r²SCAN+rVV10 predicts that the reaction O-H* + Hf(NMe2)4 → O-Hf(NMe2)3* + HNMe2 (Hf(NMe2)4 = tetrakis(dimethylamido)hafnium) at a full inhibitor layer of 1,2,4-triazole (bound by triazole + OH* → C2H2N3* + H2O; 3.4 per nm²) on amorphous SiO2 with 4.1 OH per nm² (1.45 nm² cell) (remark: an unconfirmed saddle; one patch of a glass that a learned potential made; the slab has a lower form) has a Bader charge of the reacting O atom at the transition state of -1.48 e, a Bader charge of the reacting H atom at the transition state of 0.64 e, a Bader charge of the reacting Hf atom at the transition state of 2.49 e and a Bader charge of the reacting N atom at the transition state of -1.25 e.